vanadium mononitride (VN) (space group P-6m2), H_i migration, parallel to [001] (direction of maximum diffusivity), quantum tunneling not included
functional: r²SCAN+rVV10 + harmonic transition-state theory on rescaled r²SCAN geometries and vibrations
remark: not checked against measurements
log10 diffusivity (m²/s, T = 100 °C): -17.2
log10 diffusivity (m²/s, T = 400 °C): -11.9
log10 diffusivity (m²/s, T = 800 °C): -9.4
diffusion activation energy Q (from the slope of the Arrhenius plot at 400 °C): 0.89 eV
log₁₀[D₀/(m² s⁻¹)] at 400 °C: -5.2

molybdenum hemicarbide (Mo2C) (space group Pbcn), H_i migration, along [100], the slowest diffusion direction, tunneling neglected
functional: r²SCAN+rVV10 + harmonic transition-state theory on rescaled r²SCAN geometries and vibrations
remark: not checked against measurements
log10 diffusivity (m²/s, T = 100 °C): -21.5
log10 diffusivity (m²/s, T = 400 °C): -14.6
log10 diffusivity (m²/s, T = 800 °C): -11.5
diffusion activation energy Q (from the slope of the Arrhenius plot at 400 °C): 1.13 eV
log₁₀[D₀/(m² s⁻¹)] at 400 °C: -6.1

an extra O atom in amorphous Ru72B28, mean over cells, no tunneling
functional: PBEsol + harmonic transition-state theory on rescaled r²SCAN geometries and vibrations
remark: not checked against measurements; leaves out a cell with no converged saddle; for H in metallic glasses such barriers are mostly above the measured ones; a learned potential made the glass; may be off by several orders of magnitude
base-10 logarithm of the diffusivity in m²/s at 25 °C: -33.0
base-10 logarithm of the diffusivity in m²/s at 100 °C: -27.7
base-10 logarithm of the diffusivity in m²/s at 400 °C: -18.4

ruthenium metal (Ru) (space group P63/mmc), P_i migration, along the [001] axis of maximum diffusivity
functional: RPBE + harmonic transition-state theory on rescaled r²SCAN geometries and vibrations
remark: not checked against measurements; the small cell strains the interstitial, raising its energy; the small cell strains the saddle, raising its energy; most of the impurity would be trapped at vacancies, so a measured diffusivity would be lower
log10 diffusivity (m²/s, T = 100 °C): -18.2
log10 diffusivity (m²/s, T = 400 °C): -12.9
log10 diffusivity (m²/s, T = 800 °C): -10.5
diffusion activation energy Q (from the slope of the Arrhenius plot at 400 °C): 0.88 eV
log₁₀[D₀/(m² s⁻¹)] at 400 °C: -6.4

dinickel silicide (Ni2Si) (space group Pnma), F_i migration, along [100], the slowest diffusion direction
functional: r²SCAN+rVV10 + harmonic transition-state theory on rescaled r²SCAN geometries and vibrations
remark: not checked against measurements; most of the impurity would be trapped at vacancies, so a measured diffusivity would be lower
log10 diffusivity (m²/s, T = 100 °C): -16.6
log10 diffusivity (m²/s, T = 400 °C): -12.1
log10 diffusivity (m²/s, T = 800 °C): -10.1
diffusion activation energy Q (from the slope of the Arrhenius plot at 400 °C): 0.73 eV
log₁₀[D₀/(m² s⁻¹)] at 400 °C: -6.6

Ru2Al3 (space group I4/mmm), F_i migration, along the fastest diffusion direction, in the (001) plane
functional: RPBE + harmonic transition-state theory on rescaled r²SCAN geometries and vibrations
remark: not checked against measurements; the barrier differs much at the rougher settings that chose the path; most of the impurity would be trapped at vacancies, so a measured diffusivity would be lower
log10 diffusivity (m²/s, T = 100 °C): -14.6
log10 diffusivity (m²/s, T = 400 °C): -11.4
log10 diffusivity (m²/s, T = 800 °C): -9.9
diffusion activation energy Q (from the slope of the Arrhenius plot at 400 °C): 0.53 eV
log₁₀[D₀/(m² s⁻¹)] at 400 °C: -7.4

titanium disilicide (TiSi2) (space group Fddd), F_i migration, slowest diffusion axis, ∥ [010], shortest cell edge a, longest c
functional: r²SCAN+rVV10 + harmonic transition-state theory on rescaled r²SCAN geometries and vibrations
remark: not checked against measurements; most of the impurity would be trapped at vacancies, so a measured diffusivity would be lower
log10 diffusivity (m²/s, T = 100 °C): -14.6
log10 diffusivity (m²/s, T = 400 °C): -11.2
log10 diffusivity (m²/s, T = 800 °C): -9.6
diffusion activation energy Q (from the slope of the Arrhenius plot at 400 °C): 0.57 eV
log₁₀[D₀/(m² s⁻¹)] at 400 °C: -6.9

titanium (Ti) (space group P63/mmc), O_i migration, approximately isotropic, value for the fastest direction
functional: PBEsol + harmonic transition-state theory on rescaled r²SCAN geometries and vibrations
remark: the same calculation in r2SCAN missed its lab check on diffusivities
log10 diffusivity (m²/s, T = 100 °C): -35.8
log10 diffusivity (m²/s, T = 400 °C): -22.5
log10 diffusivity (m²/s, T = 800 °C): -16.4
diffusion activation energy Q (from the slope of the Arrhenius plot at 400 °C): 2.20 eV
log₁₀[D₀/(m² s⁻¹)] at 400 °C: -6.1

Ti2AlC (space group P63/mmc), B_i migration, along the fastest diffusion direction, in the (001) plane
functional: PBEsol + harmonic transition-state theory on rescaled r²SCAN geometries and vibrations
remark: not checked against measurements
log10 diffusivity (m²/s, T = 100 °C): -20.3
log10 diffusivity (m²/s, T = 400 °C): -14.0
log10 diffusivity (m²/s, T = 800 °C): -11.1
diffusion activation energy Q (from the slope of the Arrhenius plot at 400 °C): 1.05 eV
log₁₀[D₀/(m² s⁻¹)] at 400 °C: -6.1

RhAl (space group Pm-3m), F migration by the interstitial mechanism
functional: RPBE + harmonic transition-state theory on rescaled r²SCAN geometries and vibrations
remark: not checked against measurements; most of the impurity would be trapped at vacancies, so a measured diffusivity would be lower
log10 diffusivity (m²/s, T = 100 °C): -13.0
log10 diffusivity (m²/s, T = 400 °C): -10.1
log10 diffusivity (m²/s, T = 800 °C): -8.8
diffusion activation energy Q (from the slope of the Arrhenius plot at 400 °C): 0.48 eV
log₁₀[D₀/(m² s⁻¹)] at 400 °C: -6.5

Pd2Si (space group P-62m), N migration by the interstitial mechanism, in the fastest direction, along [001]
functional: r²SCAN+rVV10 + harmonic transition-state theory on rescaled r²SCAN geometries and vibrations
remark: not checked against measurements; one saddle of the network is mostly a move of host atoms, with an assumed prefactor
log10 diffusivity (m²/s, T = 100 °C): -22.1
log10 diffusivity (m²/s, T = 400 °C): -15.3
log10 diffusivity (m²/s, T = 800 °C): -12.2
diffusion activation energy Q (from the slope of the Arrhenius plot at 400 °C): 1.13 eV
log₁₀[D₀/(m² s⁻¹)] at 400 °C: -6.8

metallic rhodium (Rh) (space group Fm-3m), S_i migration
functional: r²SCAN + harmonic transition-state theory
remark: not checked against measurements; the small cell strains the saddle, raising its energy; most of the impurity would be trapped at vacancies, so a measured diffusivity would be lower
log10 diffusivity (m²/s, T = 100 °C): -31.0
log10 diffusivity (m²/s, T = 400 °C): -19.9
log10 diffusivity (m²/s, T = 800 °C): -14.8
diffusion activation energy Q (from the slope of the Arrhenius plot at 400 °C): 1.84 eV
log₁₀[D₀/(m² s⁻¹)] at 400 °C: -6.2

tantalum metal (Ta) (space group Im-3m), O_i migration
functional: r²SCAN+rVV10 + harmonic transition-state theory on rescaled r²SCAN geometries and vibrations
remark: the same calculation in r2SCAN missed its lab check on diffusivities
log10 diffusivity (m²/s, T = 100 °C): -21.4
log10 diffusivity (m²/s, T = 400 °C): -14.9
log10 diffusivity (m²/s, T = 800 °C): -11.9
diffusion activation energy Q (from the slope of the Arrhenius plot at 400 °C): 1.08 eV
log₁₀[D₀/(m² s⁻¹)] at 400 °C: -6.8

added fluorine atom in amorphous Ti37Al27C36, neglecting quantum-mechanical tunneling, mean for the set of cells
functional: PBEsol + harmonic transition-state theory on rescaled r²SCAN geometries and vibrations
remark: not checked against measurements; a cell of the glass isn't fully settled; the glass itself settled at a site, which makes this unsure; a site's energy may be too low, if the glass itself settled; a most stable site has a host atom moved to another place, and a lower one may have been missed; for H in metallic glasses such barriers are mostly above the measured ones; a learned potential made the glass; may be off by several orders of magnitude
base-10 logarithm of the diffusivity in m²/s at 25 °C: -31.5
base-10 logarithm of the diffusivity in m²/s at 100 °C: -26.5
base-10 logarithm of the diffusivity in m²/s at 400 °C: -17.6

NiAl (space group Pm-3m), C migration by the interstitial mechanism
functional: RPBE + harmonic transition-state theory on rescaled r²SCAN geometries and vibrations
remark: not checked against measurements
log10 diffusivity (m²/s, T = 100 °C): -11.6
log10 diffusivity (m²/s, T = 400 °C): -9.5
log10 diffusivity (m²/s, T = 800 °C): -8.4
diffusion activation energy Q (from the slope of the Arrhenius plot at 400 °C): 0.37 eV
log₁₀[D₀/(m² s⁻¹)] at 400 °C: -6.7

Pt (space group Fm-3m), B migration by the interstitial mechanism
functional: RPBE + harmonic transition-state theory on rescaled r²SCAN geometries and vibrations
remark: the same calculation in r2SCAN missed its lab check on diffusivities; run without spin, though r2SCAN would give the crystal moments
log10 diffusivity (m²/s, T = 100 °C): -21.8
log10 diffusivity (m²/s, T = 400 °C): -14.8
log10 diffusivity (m²/s, T = 800 °C): -11.6
diffusion activation energy Q (from the slope of the Arrhenius plot at 400 °C): 1.17 eV
log₁₀[D₀/(m² s⁻¹)] at 400 °C: -6.1

TiSi (space group Pnma), N migration by the interstitial mechanism, in the fastest direction, along [010]
functional: r²SCAN+rVV10 + harmonic transition-state theory on rescaled r²SCAN geometries and vibrations
remark: not checked against measurements
log10 diffusivity (m²/s, T = 100 °C): -20.3
log10 diffusivity (m²/s, T = 400 °C): -14.2
log10 diffusivity (m²/s, T = 800 °C): -11.4
diffusion activation energy Q (from the slope of the Arrhenius plot at 400 °C): 1.01 eV
log₁₀[D₀/(m² s⁻¹)] at 400 °C: -6.6

tantalum monocarbide (TaC) (space group Fm-3m), H_i migration, over-barrier hopping only
functional: PBEsol + harmonic transition-state theory on rescaled r²SCAN geometries and vibrations
remark: not checked against measurements; most of the impurity would be trapped at vacancies, so a measured diffusivity would be lower
log10 diffusivity (m²/s, T = 100 °C): -8.9
log10 diffusivity (m²/s, T = 400 °C): -7.8
log10 diffusivity (m²/s, T = 800 °C): -7.3
diffusion activation energy Q (from the slope of the Arrhenius plot at 400 °C): 0.19 eV
log₁₀[D₀/(m² s⁻¹)] at 400 °C: -6.4

copper dialuminide (CuAl2) (space group I4/mcm), O_i migration, along the [001] axis of maximum diffusivity
functional: r²SCAN+rVV10 + harmonic transition-state theory on rescaled r²SCAN geometries and vibrations
remark: not checked against measurements
log10 diffusivity (m²/s, T = 100 °C): -24.9
log10 diffusivity (m²/s, T = 400 °C): -16.4
log10 diffusivity (m²/s, T = 800 °C): -12.5
diffusion activation energy Q (from the slope of the Arrhenius plot at 400 °C): 1.40 eV
log₁₀[D₀/(m² s⁻¹)] at 400 °C: -6.0

ruthenium monoaluminide (RuAl) (space group Pm-3m), N_i migration
functional: r²SCAN+rVV10 + harmonic transition-state theory on rescaled r²SCAN geometries and vibrations
remark: not checked against measurements
log10 diffusivity (m²/s, T = 100 °C): -34.2
log10 diffusivity (m²/s, T = 400 °C): -21.8
log10 diffusivity (m²/s, T = 800 °C): -16.0
diffusion activation energy Q (from the slope of the Arrhenius plot at 400 °C): 2.06 eV
log₁₀[D₀/(m² s⁻¹)] at 400 °C: -6.3

Ni2Al3 (space group P-3m1), C_i migration, along [001], the slowest diffusion direction
functional: r²SCAN + harmonic transition-state theory
remark: not checked against measurements
log10 diffusivity (m²/s, T = 100 °C): -18.2
log10 diffusivity (m²/s, T = 400 °C): -12.8
log10 diffusivity (m²/s, T = 800 °C): -10.3
diffusion activation energy Q (from the slope of the Arrhenius plot at 400 °C): 0.90 eV
log₁₀[D₀/(m² s⁻¹)] at 400 °C: -6.0

Al3Sc (space group Pm-3m), O migration by the interstitial mechanism
functional: r²SCAN + harmonic transition-state theory
remark: not checked against measurements
log10 diffusivity (m²/s, T = 100 °C): -13.9
log10 diffusivity (m²/s, T = 400 °C): -10.4
log10 diffusivity (m²/s, T = 800 °C): -8.9
diffusion activation energy Q (from the slope of the Arrhenius plot at 400 °C): 0.56 eV
log₁₀[D₀/(m² s⁻¹)] at 400 °C: -6.3

NbAl3 (space group I4/mmm), F migration by the interstitial mechanism, in the slowest direction, along [001]
functional: r²SCAN+rVV10 + harmonic transition-state theory on rescaled r²SCAN geometries and vibrations
remark: not checked against measurements; a lower path may have been missed; the barrier differs much at the rougher settings that chose the path
log10 diffusivity (m²/s, T = 100 °C): -22.6
log10 diffusivity (m²/s, T = 400 °C): -15.3
log10 diffusivity (m²/s, T = 800 °C): -12.0
diffusion activation energy Q (from the slope of the Arrhenius plot at 400 °C): 1.20 eV
log₁₀[D₀/(m² s⁻¹)] at 400 °C: -6.4

Ir (space group Fm-3m), I migration by the interstitial mechanism, on the way I takes a site of Ir and pushes that atom out
functional: r²SCAN + harmonic transition-state theory
remark: not checked against measurements; the small cell strains the interstitial, raising its energy; the small cell strains the saddle, raising its energy; most of the impurity would be trapped at vacancies, so a measured diffusivity would be lower
log10 diffusivity (m²/s, T = 100 °C): -28.9
log10 diffusivity (m²/s, T = 400 °C): -18.6
log10 diffusivity (m²/s, T = 800 °C): -13.8
diffusion activation energy Q (from the slope of the Arrhenius plot at 400 °C): 1.71 eV
log₁₀[D₀/(m² s⁻¹)] at 400 °C: -5.8

TiAl (space group P4/mmm), S migration by the interstitial mechanism, in the slowest direction, within the (001) plane
functional: RPBE + harmonic transition-state theory on rescaled r²SCAN geometries and vibrations
remark: not checked against measurements; run without spin, though r2SCAN would give the crystal moments; most of the impurity would be trapped at vacancies, so a measured diffusivity would be lower
log10 diffusivity (m²/s, T = 100 °C): -29.9
log10 diffusivity (m²/s, T = 400 °C): -19.1
log10 diffusivity (m²/s, T = 800 °C): -14.0
diffusion activation energy Q (from the slope of the Arrhenius plot at 400 °C): 1.81 eV
log₁₀[D₀/(m² s⁻¹)] at 400 °C: -5.5

V2AlC (space group P63/mmc), H migration by the interstitial mechanism, no tunneling, in the fastest direction, within the (001) plane
functional: r²SCAN + harmonic transition-state theory
remark: not checked against measurements
log10 diffusivity (m²/s, T = 100 °C): -12.5
log10 diffusivity (m²/s, T = 400 °C): -9.8
log10 diffusivity (m²/s, T = 800 °C): -8.5
diffusion activation energy Q (from the slope of the Arrhenius plot at 400 °C): 0.46 eV
log₁₀[D₀/(m² s⁻¹)] at 400 °C: -6.3

tantalum mononitride (TaN) (space group P-6m2), O_i migration, direction of minimum diffusivity, lying in the (001) plane
functional: r²SCAN+rVV10 + harmonic transition-state theory on rescaled r²SCAN geometries and vibrations
remark: not checked against measurements; a lower path may have been missed; most of the impurity would be trapped at vacancies, so a measured diffusivity would be lower
log10 diffusivity (m²/s, T = 100 °C): -73.1
log10 diffusivity (m²/s, T = 400 °C): -43.0
log10 diffusivity (m²/s, T = 800 °C): -29.1
diffusion activation energy Q (from the slope of the Arrhenius plot at 400 °C): 5.01 eV
log₁₀[D₀/(m² s⁻¹)] at 400 °C: -5.6

hafnium metal (Hf) (space group P63/mmc), O_i migration, approximately isotropic, value for the fastest direction
functional: PBEsol + harmonic transition-state theory on rescaled r²SCAN geometries and vibrations
remark: the same calculation in r2SCAN missed its lab check on diffusivities
log10 diffusivity (m²/s, T = 100 °C): -35.8
log10 diffusivity (m²/s, T = 400 °C): -22.6
log10 diffusivity (m²/s, T = 800 °C): -16.5
diffusion activation energy Q (from the slope of the Arrhenius plot at 400 °C): 2.19 eV
log₁₀[D₀/(m² s⁻¹)] at 400 °C: -6.2

cobalt metal (Co) (space group Fm-3m), C_i migration, FM spin configuration
functional: PBEsol + harmonic transition-state theory on rescaled RPBE geometries and vibrations
remark: the same calculation in RPBE missed its lab check on diffusivities
log10 diffusivity (m²/s, T = 100 °C): -32.5
log10 diffusivity (m²/s, T = 400 °C): -20.5
log10 diffusivity (m²/s, T = 800 °C): -14.9
diffusion activation energy Q (from the slope of the Arrhenius plot at 400 °C): 2.00 eV
log₁₀[D₀/(m² s⁻¹)] at 400 °C: -5.5

nickel monosilicide (NiSi) (space group Pnma), He_i migration, kick-out path with He replacing lattice Si, fastest axis [010]
functional: RPBE + harmonic transition-state theory on rescaled r²SCAN geometries and vibrations
remark: not checked against measurements; most of the impurity would be trapped at vacancies, so a measured diffusivity would be lower
log10 diffusivity (m²/s, T = 100 °C): -17.0
log10 diffusivity (m²/s, T = 400 °C): -12.0
log10 diffusivity (m²/s, T = 800 °C): -9.6
diffusion activation energy Q (from the slope of the Arrhenius plot at 400 °C): 0.84 eV
log₁₀[D₀/(m² s⁻¹)] at 400 °C: -5.7

trinickel silicide (Ni3Si) (space group Pm-3m), N_i migration
functional: r²SCAN+rVV10 + harmonic transition-state theory on rescaled r²SCAN geometries and vibrations
remark: not checked against measurements; reaching this path from the most stable site may cost more
log10 diffusivity (m²/s, T = 100 °C): -21.7
log10 diffusivity (m²/s, T = 400 °C): -14.5
log10 diffusivity (m²/s, T = 800 °C): -11.2
diffusion activation energy Q (from the slope of the Arrhenius plot at 400 °C): 1.20 eV
log₁₀[D₀/(m² s⁻¹)] at 400 °C: -5.5

added chlorine atom in amorphous Ti42Si8N50, neglecting quantum-mechanical tunneling, mean for the set of cells
functional: r²SCAN + harmonic transition-state theory
remark: not checked against measurements; a most stable site has a host atom moved to another place, and a lower one may have been missed; the glass itself settled at a site, which makes this unsure; a site's energy may be too low, if the glass itself settled; the glass itself settled at a saddle, which makes this unsure; mostly host atoms move at a saddle, so the prefactor is poor; for H in metallic glasses such barriers are mostly above the measured ones; a learned potential made the glass; may be off by several orders of magnitude
base-10 logarithm of the diffusivity in m²/s at 25 °C: -71.5
base-10 logarithm of the diffusivity in m²/s at 100 °C: -58.6
base-10 logarithm of the diffusivity in m²/s at 400 °C: -35.6